Calculated properties

Formula & Space group & Case & Method & Remark & Result & experiment \\
\hline
CsSn$_{2}$Br$_{5}$ & Fmmm, No. 69 & $\mathrm{Vac_{Br}}^{×}$ (4-fold site), 32-atom host supercell, chemical potentials taken from the elemental phases & r2SCAN & - & formation energy 3.3 eV & - \\
LaAuZn2Si & C2 & Al substituting for Si, 1 in 5 & SevenNet-0 (machine-learned potential) & - & energy of substitution 0.1 eV & - \\
Cd4ZnSeTe4 & R3m & - & PBEsol & - & electron effective mass m* 0.05 m₀ & - \\
MoMn2Al & Fm-3m & (110) surface, 4.1 Å film & PBEsol & doubtful & specific surface energy 2.6 J/m² & - \\
GaO & Immm & (010) surface, 4.0 Å film & HSE06 & - & ionization energy 6.2 eV & - \\
La3AlO & Pm-3m & S substituting for O, 1 in 8 & PBEsol & doubtful & energy of substitution 3.4 eV & - \\
NbWMo2Si8 & I4/mmm & neutral Si-on-Mo antisite, 24-atom cell & PBEsol & - & density of states N(E) averaged over approximately E$_{F}$ ± 0.4 eV 0.279 states/eV per atom & - \\
In$_{2}$Ga$_{6}$As$_{2}$Bi$_{3}$Sb$_{3}$ & C2, No. 5 & - & r2SCAN & - & ΔH$_{f}$ -0.2 eV atom⁻¹ & - \\
MoSeTe & Pnnm, No. 58 & 2D form, 3 layers thick & OFR2 & - & conduction band minimum below the vacuum level 3.9 eV & - \\
hexagonal delafossite ScCuO$_{2}$ & - & $\mathrm{Ge_{O}}$, 1 in every 16 substituted & HSE06 & - & computed maximum bandgap in the neighbourhood of the Fermi energy 1.289 eV; computed gap between the highest occupied and lowest unoccupied levels 0.324 eV & undoped ScCuO2 (phase not stated): band gap = 3.5 eV \\
Ca$_{3}$Ta$_{3}$WN$_{8}$ & R$\bar{3}$m, No. 166 & $\mathrm{C_{N}}$ (6-fold site), 1 in every 16 substituted & BEEF-vdW & - & density of states N(E) averaged over approximately E$_{F}$ ± 0.4 eV 0.362 states/eV per atom & - \\
TaMnTe2 & P21/c & sheet, 1 layer & PET-OMat-S (machine-learned potential) & doubtful: it includes the strain energy of another functional's geometry & ΔH$_{f}$ -0.3 eV atom⁻¹ & - \\